Calculated properties

* the reaction CC(O)O* → CO2* + C* on Ru(10-15) precovered with 14.8 O per nm², 1.35 nm² cell: optB88-vdW//rev-vdW-DF2 (remark: not checked against measurements; the layer rearranges into a higher form than its reference, and a lower one may exist; the surface itself rearranges; the search may have missed a lower arrangement of the layer) reaction energy at infinite separation of the adsorbed species -1.59 eV
* clean Au(111), ordered monolayer of the carboxylic acid C7H5F9O2 (R-COOH → RCOO* + ½ H2, R = 1H,1H,2H,2H-perfluorohexyl), 3.43 molecules per nm², 1 per cell: BEEF-vdW on rev-vdW-DF2 geometries (remark: this kind of calculation missed its lab check; such changes were mostly too negative; without the herringbone reconstruction) change in work function after coating (Δφ) 1.25 eV
* *AlH(CH3)2 decomposition to *AlH(CH3) + *CH3 over the Al-terminated (110) facet of Al3Ti already covered by 8.6 Br adatoms per nm², 1.4 nm² cell: r2SCAN+rVV10//rev-vdW-DF2 (remark: the same calculation in rev-vdW-DF2 missed its lab check on clean surfaces' barriers; the layer has a lower arrangement that the search missed; the barrier may be far too high, as the path may not begin at the reactant's lowest pose; the surface itself rearranges; counts from the reactant's rearranged layer; may include a further rebuilding of the surface; only an estimate, as no saddle converged; it binds differently on the clean surface; the clean surface's value is doubtful) change in transition-state energy from the clean surface, with both energies relative to the gas 2.22 eV
* 3C-gallium monophosphide, Ti dopant on a Ga site (TiGa), charge 0, spin 1/2, about D2 symmetry, nucleus: P with 3 Ga at 2.35 to 2.37 Å and 1 Ti at 2.42 Å, 2.42 Å from the atom with the most spin, mean of 4 alike: r2SCAN on HSE06 geometries (remark: the isotropic part lacks core polarization) isotropic component of the phosphorus-31 hyperfine tensor -53.8 MHz, axial hyperfine parameter b of phosphorus-31 (with A∥ = a + 2b) -3.47 MHz
* perovskite-phase CaTiO3 with Nd occupying 4 of the Ca sites and Al occupying 4 of the Ti sites in 8 formula units, one quasi-random cell, stress-free, space group P1, pseudocubic axes a ≤ b ≤ c, single domain at 0 K and fixed strain: LDA (remark: the same calculation in r2SCAN+rVV10 missed its lab check; the perovskite cell's tilts and polarity may come from its cation order; the cell is polar, so this may be a frozen ferroelectric's response; r2SCAN+rVV10 overestimates undoped CaTiO3's permittivity) lowest principal value of the static dielectric constant κ 30.6, middle eigenvalue of the static dielectric tensor 37.7, maximum principal static relative permittivity 39.0
* clean Mo(110), surface Mo atom (bonded to H and 10 Mo; level with the adsorbate-free surface's top heavy atom) beside intact adsorbed Hf(NEt2)4, coverage 0.65 per nm²: PBEsol ΔSCF on r2SCAN+rVV10 geometries (remark: its lab check passed, but had no case like this) Mo 3d5/2 core-level binding energy (CLBE, Fermi-level reference, aligned to one measured peak) 227.65 eV, molybdenum 3d5/2 core-electron binding energy shift (ΔCEBE) from the same level in the substrate -0.25 eV
* reaction SiF3-H + OH⁻ in water with N(CH3)4⁺, breaking the Si-H bond, 3 further explicit waters, etchant at 1 mol/L, its parts already together, associative path: r2SCAN-D4/SMD//B3LYP-D4 (remark: this method missed its lab check; another path, with a much lower barrier, may be taken instead) largest free energy barrier at 25 °C measured from the reactants or any preceding minimum 81.1 kJ/mol, log10 of the per-bond transition state theory rate in s⁻¹ at 25 °C with 1 M preformed etchant complex -1.4
* V_Al + 3 H near the a-Al2O3/a-InGaZnO4 interface, 1.8 Å into the amorphous Al2O3 from interface 1: HSE06 (remark: one site in one model; includes a wider rearrangement of the stack; not checked against measurements) E_b relative to 3 free H atoms (positive if bound), E_F at midgap of a-InGaZnO4 14.81 eV, E_b relative to 3 free H atoms (positive if bound), E_F at the CBM of a-InGaZnO4 10.87 eV
* cobalt disilicide (Fm-3m, cubic), freestanding 1.24-nm-thick (100)-oriented thin film, 9 atomic layers, both faces Si-terminated, with 7.1 O atoms/nm² adsorbed in an ordered layer on the top face: r2SCAN (remark: magnetic here, unlike the bulk, perhaps spuriously) relaxed interlayer spacing d_1,2 (layers numbered from the top) 1.162 Å, relaxed interlayer spacing d_2,3 (layers numbered from the top) 1.476 Å, relaxed interlayer spacing d_3,4 (layers numbered from the top) 1.284 Å
* ZnTe (F-43m), Sb on Zn's site, net spin 0 μB at charge +1 and 1 μB at charge 0: DD-r2SCAN (remark: such values missed their lab check) E(q = +1, R_eq of q = 0) − E(q = +1, R_eq of q = +1) 0.68 eV, E(q = 0, R_eq of q = +1) − E(q = 0, R_eq of q = 0) 0.78 eV
* gaseous Si(NCO), name: (isocyanato)silicon: binary-encounter-Bethe (BEB) theory on Hartree-Fock orbitals with an ωB97M-V threshold (remark: this method missed its lab check) maximum total EI cross section 7.64 Å²
* Si2Cl6 adsorbed on Si-terminated tetragonal MoSi2(112) precovered with 3.2 PF3 per nm², 1.24 nm² cell: RPBE//rev-vdW-DF2 (remark: the same calculation in rev-vdW-DF2 missed its lab check on clean surfaces; an adsorbed state may be short-lived) E_ad (negative = bound) 0.85 eV, adsorption energy penalty vs. the clean surface (positive = weaker binding) 0.47 eV
* elemental rhodium (Fm-3m, cubic), ruthenium impurity atom on the (111) facet, unreconstructed, with the B step (close-packed, with a triangular microfacet), on the vicinal (332) surface with terraces 12.3 Å wide, one Ru per 8.0 Å of step: RPBE on rescaled PBEsol geometries (remark: the same calculation in r2SCAN+rVV10 missed its lab check; relaxed with another moment than this method's) energetic preference for the best step site over the best terrace site (positive for accumulation at steps) 0.24 eV, change in step formation energy per unit length when Ru moves from a terrace site to a step site -29 meV/Å, dilute-limit Boltzmann estimate of log10(best step site occupancy/best terrace site occupancy) at 25 °C 4.0, dilute-limit Boltzmann estimate of log10(best step site occupancy/best terrace site occupancy) at 200 °C 2.5, dilute-limit Boltzmann estimate of log10(best step site occupancy/best terrace site occupancy) at 400 °C 1.8
* ZrO2 in the tetragonal P42/nmc structure with 3.12% N and 3.12% Cl on the anion sublattice, stress-free, Zr32O60N2Cl2 cell: r2SCAN+rVV10 (remark: the tetragonal cell is distorted, and is tetragonal only on average) cell volume normalised by the number of cation sites 34.76 Å³
* wurtzite ZnO(0001) with a bridging hydroxyl coverage of 5.6 OH/nm², reaction O-SnMe3* + H2O → O-SnMe2(OH)* + CH4 (co-reactant's ligand exchange; following O-H* + SnMe4 → O-SnMe3* + CH4; the grafted Sn is bonded to one O of the surface), 1.08 nm² cell: rev-vdW-DF2//r2SCAN+rVV10 (remark: r2SCAN+rVV10 missed its lab check on barriers; a higher saddle may lie on the way; the barrier may be largely the molecule's release from another site; the polar slab has an unscreened field; the saddle covers only a later part of the step; the saddle covers only part of the step) reverse reaction barrier relative to the adsorbed product state 1.35 eV
* the reaction Si3H8* → SiH3SiH2* + SiH3* on Si-terminated IrSi(011) (axes b < a < c) precovered with 5.1 F per nm², 1.57 nm² cell: rev-vdW-DF2 (remark: this method missed its lab check on clean surfaces' barriers; the surface itself rearranges; only an estimate, as no saddle converged; the clean surface's value is doubtful; further bonds break past the saddle) change in transition-state energy from the clean surface, with both energies relative to the gas -0.07 eV
* 4H-carborundum, Al–Cl defect pair (AlSi–ClC), 4H polytype, charge 0, on the Si site with 4 C at 1.89 to 1.90 Å and the C site with 4 Si at 1.88 to 1.90 Å, atom: Al with 3 C at 1.91 Å and 1 Cl at 2.28 Å, part of the defect: r2SCAN ΔSCF (remark: such values missed their lab check, which had only other elements) Al 2p core-level shift with respect to Al_Si in the -1 charge state 1.36 eV, initial-state term of ΔE_B(Al 2p) (reference: Al on the Si site, defect charge -1) 1.30 eV, final-state component of the Al 2p CLS (vs. Al_Si with q = -1) 0.06 eV
* S vacancy plus F close to the interface between amorphous HfO2 and a WS2 monolayer, 1.5 Å into the monolayer WS2 from interface 1: r2SCAN+rVV10 (remark: one site in one model; not checked against measurements) binding energy (positive if bound) relative to interstitial F 0.9 Å into the amorphous HfO2 (Fermi level at the VBM of monolayer WS2) 1.68 eV, binding energy (positive if bound) relative to interstitial F 0.9 Å into the amorphous HfO2 (Fermi level at mid-gap of monolayer WS2) -0.03 eV
* clean Ir(111), ordered monolayer of the carboxylic acid C12H22O2 (R-COOH → RCOO* + ½ H2, R = undec-10-enyl), 4.49 molecules per nm², 2 per cell: rev-vdW-DF2 (remark: not checked against measurements) bare-surface work function Φ_0 5.78 eV
* hafnium zirconate (Pc, monoclinic), C–Ga defect pair (CO–GaHf), polar orthorhombic phase, Hf and Zr in alternate (001) planes, charge 0, spin 1/2, on the O site with 2 Hf and 1 Zr at a mean 2.11 Å, about C1 symmetry, nucleus: Zr with 7 O at 2.08 to 2.24 Å, 3.1 Å from the atom with the most spin: r2SCAN on HSE06 geometries (remark: this charge is never the stable one) e²qQ/h (⁹¹Zr) -34.1 MHz, net spin within the atom's Voronoi cell 0.012 electrons
* Hf/Nb(110), single adatom at a close-packed step: transition-state theory on PBEsol (remark: the same calculation in r2SCAN+rVV10 missed its lab check on barriers) single-path hop rate of a step-attached adatom along the step foot at 25 °C 2.1e+06 s⁻¹, single-path hop rate of a step-attached adatom along the step foot at 100 °C 3.1e+07 s⁻¹, single-path hop rate of a step-attached adatom along the step foot at 250 °C 7.1e+08 s⁻¹, single-path hop rate of a step-attached adatom along the step foot at 400 °C 4e+09 s⁻¹
* bare monoclinic HfO2(-111), surface Hf atom (bonded to 6 O, and to F of the adsorbate; 1.3 Å below the adsorbate-free surface's top heavy atom) beside reacted CF2 (split into CF (on Hf and O) and F (on Hf)), coverage 0.76 per nm²: r2SCAN+rVV10 (remark: other products may be lower) smallest bond length d(Hf–O) 2.09 Å, longest Hf–O bond 2.30 Å, d(Hf–F_ads) 1.94 Å
* low-density amorphous structure of InGaZnO4 at 5.24 grams per cubic centimetre, In atom (neighbours O at 2.09, 2.14, 2.15, 2.19, 2.25 and 2.36 Å; nearest metal Ga at 2.97 Å; 5.24 Å from the defect) at an O vacancy holding one H (charge 0; as H on metal; the missing O was bonded to 1 In and 2 Zn; nearest metals Zn at 1.6 Å, Zn at 2.0 Å, In at 2.1 Å, Zn at 3.8 Å and In at 4.0 Å): LAK on r2SCAN geometries (remark: not checked against measurements; a learned potential made the glass; it may ionize in a larger cell; the isotropic part lacks core polarization; this form is never the stable one in HSE06) a_iso(¹¹⁵In) 219 MHz, ¹¹⁵In hyperfine coupling tensor principal component (smallest in magnitude) 215 MHz, A_mid(¹¹⁵In) (hyperfine principal value of intermediate magnitude) 216 MHz, ¹¹⁵In hyperfine coupling tensor principal component (largest in magnitude) 225 MHz
* initially bare m-WO3(001) after adsorption of 3.7 HF/nm², removal of one surface atom as WO2F2(g), 1.08 nm² cell: rev-vdW-DF2//r2SCAN+rVV10 (remark: not checked against measurements; an upper bound) lowest removal energy found among the sites, with any ligands supplied by the surface 3.56 eV
* gas-phase proton-transfer reaction Mo(CH2CHCH2)4 + HI → Mo(CH2CHCH2)3I + CH3CHCH2: transition-state theory with Eckart tunneling on ωB97M-V//ωB97X-D3(BJ) (remark: this method missed its lab check on rates) log₁₀ of the rate coefficient in cm³ molecule⁻¹ s⁻¹ at 100 °C in the high-pressure limit -22.1, log₁₀ of the rate coefficient in cm³ molecule⁻¹ s⁻¹ at 200 °C in the high-pressure limit -20.1, log₁₀ of the rate coefficient in cm³ molecule⁻¹ s⁻¹ at 300 °C in the high-pressure limit -18.9, log₁₀ of the rate coefficient in cm³ molecule⁻¹ s⁻¹ at 400 °C in the high-pressure limit -17.9
* an interstitial O2 molecule in amorphous Ga2O3: r2SCAN (remark: a learned potential made the glass; not checked against measurements; only 4 of 8 sites gave a value; it may sooner change its charge at most sites; a lower hop is often missed; one hop doesn't show how mobile it is; the sites that gave a value needn't be typical) O2 migration barrier standard deviation (lowest single hop per site, over sites next to voids, defect charge 0) 0.67 eV
* Ge(100)-2×1 saturated with one SH and one H per dimer (SH groups aligned on one side of the row), band of the rock of CH3 bonded to Si (mixed with the antisymmetric Si-C stretch of CH3 bonded to Si; bend of SH bonded to Ge; the 2nd highest in wavenumber of 3 such; 2 modes per cell) at the reacting site after the step S-H* + SiMe3(NMe2) → S-SiMe3* + HNMe2, 1.3 nm² cell: rev-vdW-DF2 (remark: not checked against measurements; the product may have lower forms) out-of-plane IR intensity per cell 2.5 km/mol
* w-indium mononitride, Sr dopant on an In site (SrIn), with the pure elements as reservoirs: rev-vdW-DF2 with HSE06 band edges (remark: an unsure finite-size correction; not checked against measurements) formation energy for E_F in the middle of the band gap 0.48 eV, favoured charge state with the Fermi energy at the middle of the band gap 0.00 e
* Si(100)-(2×1), with one OH and one H on each dimer, and every OH on the same side of the row, N atom (in a molecule with no bond to the surface; bonded to 2 N; accepting an H bond from O) of intact adsorbed benzotriazole, coverage 0.85 per nm²: PBEsol ΔSCF on r2SCAN+rVV10 geometries (remark: not checked against measurements; the surface is metastable, as it has a lower form; less sure, as electrons probably drifted into a level that the hole pulls down) core-level N 1s binding-energy shift (relative to N bonded to 2 N in gaseous benzotriazole) -0.35 eV
* luzonite Ga3AlAs4 (P-43m), interstitial W, an ordered alloy: DD-RSH-CAM (remark: a lower state may be missing; this method missed its lab check on levels) zero-phonon line for hole capture in charge state 0 0.98 eV, d_FC (hole capture, initial charge state 0) 0.14 eV, avg. phonon energy (h⁺ capture at q = 0) 28 meV, lower-bound Huang-Rhys factor for capture of a hole by the defect with charge 0 5.0, classical barrier height E_b for nonradiative h⁺ capture at q = 0 1.24 eV, luminescence band maximum for radiative capture of a hole by the defect with charge 0 0.84 eV
* wurtzite aluminium nitride, Ca–Li defect pair (CaAl–LiAl), charge 0, spin 1/2, about C1 symmetry, nucleus: Ca with 5 N at 2.21 to 2.89 Å, part of the defect, 2.48 Å from the atom with the most spin: HSE06 (remark: the isotropic part lacks core polarization) smallest-magnitude principal value of the ⁴³Ca hyperfine tensor -3.60 MHz, principal ⁴³Ca hyperfine coupling of middle magnitude -3.63 MHz, ⁴³Ca principal hyperfine constant A_3 (largest in magnitude) -8.11 MHz
* TaN(001)/a-HfO2/TaN(001) stack with 4.8 extra O atoms per nm², N atom (bonded to 5 Ta at 2.11 to 2.34 Å and 1 Hf at 2.51 Å; 3.0 Å from the defect's centre; 0.4 Å outside the electrode's outer plane) at H on O's site (1.9 Å into the amorphous HfO2 from the electrode's outer plane) in a stack: r2SCAN ΔSCF (remark: atoms' shifts narrowly missed their lab check; one small model of the interface; the stack has a lower, rebuilt form; includes a wider rearrangement of the stack; atoms move off their sites) N 1s core-electron binding energy (CEBE) from the Fermi level, with one-line calibration to experiment 397.77 eV, N 1s XPS chemical shift from the mean line of the electrode interior in the defect-free stack -0.26 eV